DFT results

We ran r2SCAN meta-GGA on substitutional Ag on the In site (6-fold site) in SrIn₅ intermetallic (space group F4̄3m, No. 216) (1 in 20) and found that its cell length a is 8.788 Å, its average nearest-neighbor distance at the 6-coordinate dopant site is 2.955 Å and its relative change in volume per atom is -1.163 %. We ran GGA-PBEsol on a (001) film of CaZnSn intermetallic (about 8 Å thick (on the ordered crystal's own axes)) and found that its cell length a is 4.630 Å, its unit-cell parameter b is 7.507 Å, its average distance from each atom to its closest neighbor is 2.846 Å and its separation of the outermost nuclei along the surface normal is 6.906 Å. When substitutional As on the Te site in Ag₂ZnSnS₃Te (space group P1, No. 1) (1 in 4) is calculated with r2SCAN meta-GGA, the cell length a is 5.618 Å, the unit-cell parameter b is 5.617 Å, the c-axis lattice parameter is 7.322 Å, the average nearest-neighbor distance at the 4-coordinate dopant site is 2.559 Å and the relative change in volume per atom is -1.539 %. When Mg₂AuAg intermetallic (space group Fm3̄m, No. 225) is calculated with r2SCAN meta-GGA, the cell length a is 6.557 Å. When the vanadium tungsten molybdenum germanide VWMoGe₆ (space group Fmm2, No. 42) is calculated with r2SCAN meta-GGA, the cell length a is 4.670 Å, the unit-cell parameter b is 8.190 Å, the c-axis lattice parameter is 14.00 Å, the crystallographic density Dx is 9.505 g/cm^3, the average distance from each atom to its closest neighbor is 2.660 Å and the shortest interatomic contact is 2.649 Å. We ran r2SCAN meta-GGA on Ba₆O₅F (space group C2/m, No. 12) and found that its cell length a is 6.783 Å, its unit-cell parameter b is 11.75 Å and its c-axis lattice parameter is 6.781 Å. When TiRh2Co (space group C2/m) is calculated with GGA-PBEsol, the cell length a is 5.323 Å, the unit-cell parameter b is 5.326 Å, the c-axis lattice parameter is 3.628 Å, the crystallographic density Dx is 10.09 g/cm^3, the average distance from each atom to its closest neighbor is 2.614 Å and the mean Co–neighbor distance (12 nearest neighbors) is 2.630 Å. We ran r2SCAN meta-GGA on substitutional Te on the Sn site in antiperovskite Ba₃SnO (space group Pm3̄m, No. 221) (1 in 7) and found that its cell length a is 5.456 Å, its average nearest-neighbor distance at the 12-coordinate dopant site is 3.915 Å and its relative change in volume per atom is -0.717 %.